Compound & Symmetry & Case & Functional & Remark & Surface energy γ [J/m^2] & observed \\
\hline
Mn$_2$ZnN & Cmcm & (110) facet & r2SCAN meta-GGA & - & 1.02 & - \\
Y$_3$RuO$_6$ & R-3 & (0001) facet & r2SCAN meta-GGA & - & 1.24 & - \\
Ba$_2$MnF$_6$ & P-3m1 & (20-21) facet & r2SCAN+U & perhaps lowered by a distortion & 0.54 & - \\
BiCuOS & P4/nmm & (103) surface & r2SCAN meta-GGA & may be polar & 0.63 & - \\
G-phase Ta$_6$Co$_{16}$Ge$_7$ & - & (110) facet & r2SCAN meta-GGA & - & 2.17 & - \\
HfMnFe4 & F-43m & (111) surface & r2SCAN meta-GGA & - & 2.28 & - \\
PbGa$_2$O$_4$ & Ama2 & (011) facet & r2SCAN meta-GGA & may be polar & 1.11 & - \\
chalcopyrite CdSnP2 & I-42d & (001) surface & r2SCAN+rVV10 & - & 0.85 & - \\
RhSbAs & P2$_1$/c & (11-1) facet & r2SCAN meta-GGA & - & 1.28 & - \\
CuAuSn & I4/mmm & (114) surface & DFT (PBEsol) & - & 0.96 & - \\
Fe3Co5 & Cmmm & (112) surface & r2SCAN meta-GGA & - & 2.77 & - \\
murdochite-type Ni$_6$MnO$_8$ & - & (210) facet & r2SCAN meta-GGA & - & 1.70 & - \\
Heusler Co$_2$TiGe & - & (110) facet & r2SCAN meta-GGA & - & 2.20 & - \\
CoTeO3 & Pnma & (110) surface & r2SCAN meta-GGA & - & 0.51 & - \\
Pb & Fm-3m & (100) facet & r2SCAN meta-GGA & - & 0.31 & Pb (Fm-3m): mean surface energy 0.62 J/m² (high temperature, printed temperature unit doubtful) \\
Sr$_2$IrN$_2$ & I4/mmm & (211) facet & r2SCAN meta-GGA & - & 0.76 & - \\
(0 1 0)-oriented ZnHf₂B₂ surface & Cmmm, No. 65 & - & r2SCAN meta-GGA & - & 2.00 & - \\
C$_2$ONSF & Pca2$_1$ & (001) facet & r2SCAN+D4 & - & 0.08 & - \\
Fe13Co3 & P4/mmm & (102) surface & r2SCAN meta-GGA & - & 2.70 & - \\
ThOs$_2$Ge$_2$ & I4/mmm & (103) facet & r2SCAN meta-GGA & - & 1.54 & - \\
Rb$_5$TlSe$_4$ & Pmmn & (021) facet & r2SCAN+rVV10 & - & 0.26 & - \\
(1 1 1)-oriented MnAgF₆ surface & P1̄, No. 2 & - & r2SCAN meta-GGA & - & 0.39 & - \\
Ho$_4$InSe$_2$ & Cmcm & (130) facet & r2SCAN+rVV10 & - & 0.95 & - \\
Zr$_2$CuGe$_4$ & Amm2 & (001) facet & r2SCAN meta-GGA & - & 0.69 & - \\
Pd(AsF$_6$)$_2$ & P-1 & (001) facet & r2SCAN+rVV10 & - & 0.12 & - \\
Pr$_2$Mo$_4$O$_{15}$ & P-1 & (201) facet & r2SCAN meta-GGA & - & 0.52 & - \\
Sc2Co & I4/mcm & (312) surface & r2SCAN meta-GGA & - & 1.26 & - \\
SrZnAsF & P4/nmm & (102) facet & r2SCAN meta-GGA & - & 0.55 & - \\
Zr$_3$TaSi$_2$ & Fmm2 & (131) facet & r2SCAN meta-GGA & - & 2.24 & - \\
AgIn2AsSe2 & Cm & (010) surface & r2SCAN+rVV10 & - & 0.53 & - \\
Ca$_2$VO$_3$ & P-3m1 & (10-12) facet & r2SCAN meta-GGA & - & 0.92 & - \\
ordered Mg$_{0.25}$Zn$_{0.75}$S & P-43m & (110) facet & r2SCAN meta-GGA & - & 0.58 & - \\